Simulation summary

bare Mo(110) slab, Si atom (bonded to O and 3 C) of intact adsorbed SiMe3(OH), adsorbed at a surface density of 0.89 × 10¹⁴ per cm² / PBEsol ΔSCF on r2SCAN+rVV10 geometries (remark: not checked against measurements; the hole is probably overscreened in this small cell) / core-level Si 2p3/2 binding-energy shift (relative to Si bonded to O and 3 C in gaseous SiMe3(OH), after adding the adsorbate-free surface's work function): -0.23 eV